Calculated properties

* rhombohedral ordered PbGe0.5Sn0.5 [R-3m]: HISS volume per atom 34 Å³/atom
* SiGe [P-6m2]: CAM-B3LYP theoretical energy gap 3.5 eV; vs observed: Si0.5Ge0.5 (alloy, amorphous): optical gap 1.43 eV (film, hydrogenated a-Si,Ge:H, about 50 at.% Ge, magnetron sputtered, Tauc plot)
* trigonal ordered LiSr0.5Ca0.5Bi [P-3m1]: PBEsol B0 34 GPa
* CsCl-type MnPd: HSE06 (remark: not the ground state; without LO-TO splitting) highest phonon wavenumber at q = 0 (without LO–TO splitting) 196 cm^-1
* monoclinic ordered CaAuAs0.5P0.5 [Cm]: LDA electronic density of states near the Fermi level (within about 0.4 eV) 0.252 states/eV per atom, CaAuAs–CaAuP mixing energy (P-6m2 endmembers as reference) -2.029 meV/atom
* TaAu3 [Pmmm]: r2SCAN theoretical density 18.35 g/cm³, avg. NN distance rNN 2.859 Å, a-axis length 2.922 Å, b-axis lattice constant 3.876 Å, c 6.168 Å, minimum distance from Au to any other atom 2.842 Å
* CdZn4SeTe4 [R3m]: HISS+SOC theoretical energy gap 1.3 eV
* 4H-CSi, -1.2% (0001) biaxial strain: HSE06 theoretical direct gap Eg,dir 4.410 eV; vs observed: unstrained CSi (3C, F-43m): smallest direct gap 5.8 eV (X5v-X1c critical point transition, assigned with band calculation, reflectivity)